Computed values

Compound & Space group & System & Functional & Remark & Result \\
\hline
AsSiTa & Pnma & - & DFT (r2SCAN) & - & shear modulus μ 116 GPa; modulus of elasticity 282 GPa \\
CsLa2PS2 & P63/mmc & - & G₀W₀@r2SCAN & - & quasi-particle gap from single-shot GW 1.93 eV \\
CdSe3I2 & P-3 & (11-20) surface & DFT (r2SCAN) & perhaps lowered by a distortion & surface energy 0.08 J/m² \\
B2SSe & Cm & interstitial hydrogen & the study of a defect (r2SCAN+rVV10, against HSE06's band edges) & - & formation energy of the defect with the Fermi level at mid-gap, under growth conditions that favour it 2.64 eV \\